Simulation summary

We ran transition-state theory on ωB97M-V//r2SCAN+rVV10 on bis(ethylcyclopentadienyl)ruthenium adsorbed on a full inhibitor layer of 3-hexyne (bound by hexyne + H* → C6H11*; 3.0 per nm²), less one molecule per cell, on hydroxylated monoclinic ZrO2(-111), with 4.5 bridging OH per nm² (1.33 nm² cell) (remark: not checked against measurements; the reference layer relaxed to a lower form; with estimated vibrations) and found that its activation energy for molecular desorption from the Arrhenius equation at 250 °C is 0.86 eV, its lg(k_des/s⁻¹), molecular desorption, T = 150 °C is 8.0, its lg(k_des/s⁻¹), molecular desorption, T = 250 °C is 10.0 and its lg(k_des/s⁻¹), molecular desorption, T = 350 °C is 11.3.

When HfCl4 adsorbed on a full inhibitor layer of acetic acid (bound by AcOH → C2H3O2* + ½ H2; 7.6 per nm²), less one molecule per cell, on bare Ru(0001) (1.57 nm² cell) is calculated with transition-state theory on rev-vdW-DF2//r2SCAN+rVV10 (remark: not checked against measurements; the inhibitors move aside, over an unknown barrier; with estimated vibrations), the activation energy for molecular desorption from the Arrhenius equation at 250 °C is 0.76 eV, the lg(k_des/s⁻¹), molecular desorption, T = 150 °C is 8.6, the lg(k_des/s⁻¹), molecular desorption, T = 250 °C is 10.3 and the lg(k_des/s⁻¹), molecular desorption, T = 350 °C is 11.5.

When 1-octanethiol adsorbed on amorphous SiO2 with a methylated surface, used as a model of SiOCH, having 2.8 Si-CH3 and 1.4 OH per square nanometer (2.90 nm² supercell) is calculated with transition-state theory on HSE06-D3(BJ)//r2SCAN+rVV10 (remark: not checked against measurements; one patch of a glass that a learned potential made; the slab may have a lower form), the activation energy for molecular desorption from the Arrhenius equation at 250 °C is 0.90 eV, the lg(k_des/s⁻¹), molecular desorption, T = 150 °C is 8.0, the lg(k_des/s⁻¹), molecular desorption, T = 250 °C is 10.1, the lg(k_des/s⁻¹), molecular desorption, T = 350 °C is 11.5 and the lg(k_des/s⁻¹), molecular desorption, T = 450 °C is 12.4.

We ran transition-state theory on rev-vdW-DF2//r2SCAN+rVV10 on bis(tert-butylimido)bis(dimethylamido)molybdenum adsorbed on a full inhibitor layer of butanal (bound by butanal → C4H8O*; 0.9 per nm²) on amorphous Si3N4 film surface with NH2 and NH site densities of 4.3 and 4.3 nm⁻², respectively (1.16 nm² supercell) (remark: not checked against measurements; crowded by its periodic images; one patch of a glass that a learned potential made; the slab has a lower form; with estimated vibrations) and found that its activation energy for molecular desorption from the Arrhenius equation at 250 °C is 0.98 eV, its lg(k_des/s⁻¹), molecular desorption, T = 150 °C is 8.0, its lg(k_des/s⁻¹), molecular desorption, T = 250 °C is 10.3 and its lg(k_des/s⁻¹), molecular desorption, T = 350 °C is 11.8.